Simulation summary

DFT-r2SCAN predicts that a vacancy of W next to interstitial H in 2H-WSe2 (P63/mmc) (2H polytype, at the measured lattice, charge -2, Cs but nearly C2v symmetry, local vibrational mode: the highest of 3) has an isotope shift of the harmonic wavenumber (D in place of the defect's H) of -360.4 cm-1 and a harmonic H/D wavenumber ratio (D in place of the defect's H) of 1.410.
r²SCAN + one-dimensional multiphonon theory with HSE06 coupling predicts that a H interstitial defect (Hᵢ) in zinc-blende ZnS (F4̄3m) (total magnetic moment 0 μB for q = +1 and 1 μB for q = 0) (remark: a lower electronic state was found; one charge is never the lowest (negative U); one vibration describes it poorly; from an extrapolated curve; other routes probably dominate; such values missed their lab check badly, and real capture can be far faster) has a direct multiphonon capture cross-section at 300 K (electron capture at charge +1) of 2.7e-19 cm².
PBEsol on HSE06 geometries predicts that the Hf-Sr pair (Hf(La)–Sr(La)) in hexagonal La₂O₃ (P3̄m1) (charge +1, spin 1/2, about C1 symmetry, nucleus: La with 8 O at 2.34 to 2.86 Å, 2.81 Å from the atom with the most spin) (remark: a lower, rearranged state exists) has a net spin on the atom (in its Voronoi cell) of -0.005 electrons.
PBEsol ΔSCF on r²SCAN+rVV10 geometries predicts that a surface Hf atom (bonded to 6 O, and to O of the adsorbate; 1.1 Å below the adsorbate-free surface's top heavy atom; one of 3 alike) beside the adsorbed product of the step Ti(OiPr)4 → Ti(OiPr)3* + OiPr* on clean monoclinic HfO₂(1̄11) slab (adsorbed at an areal density of 0.76/nm²) (remark: its lab check passed, but had no case like this; its calibration, in a metal, may not carry over; the product may have lower forms; less sure for a transition metal in a compound) has a core-level Hf 4f7/2 binding energy (from the vacuum level of the adsorbate-free surface, calibrated to one measured line) of 21.20 eV.